formula & space group & system & method & result \\
\hline
Al1 Se3 Y1 & R32, No. 155 & biaxially strained by -3% in the (0001) plane & PBE0@PBE & calculated band gap 2.60 eV \\
Al1 B1 N2 & P3m1, No. 156 & - & PBE+D3(BJ) & lattice parameter a 2.736 Å; unit-cell edge length c 22.07 Å; density ρ 3.055 g/cm3; average nearest-neighbor distance 1.659 Å \\